Computed values

Within r²SCAN, As$_{2}$IS$_{4}$Sc [P4/mmm, no. 123] is found to have a calculated band gap E$_{g}$ of 0.0 eV.